cubic UNi5 (space group F-43m), ε_biax = +3% in the (001) plane, all other strains zero by r2SCAN+SOC -> computed band gap 0.00 eV
hexagonal FeB (iron monoboride) (space group P-6m2), +0.75% axial strain in the [1-100] direction by HSE -> computed band gap 0.00 eV; vs measured: unstrained FeB (Pnma): band gap = 0 eV (a metal, no gap)
orthorhombic Au2ZnGeSe4 (space group Pmn2_1) by SCAN0 -> computed band gap 2.08 eV
orthorhombic NaH6PO6 (space group P2_12_12_1), at 2.5 gigapascals by DD-r2SCANH -> computed band gap 10.48 eV